| crystal | symmetry | theory | ρ [g/cm³] | signed distance to the hull of all other phases (positive above) [meV/atom] | E_coh per atom [eV/atom] | DOS(EF) [per eV per atom] |
|---|---|---|---|---|---|---|
| Sc4O5 | I4/m | r2SCAN | 4.13 | 89 | 6.85 | 0.33 |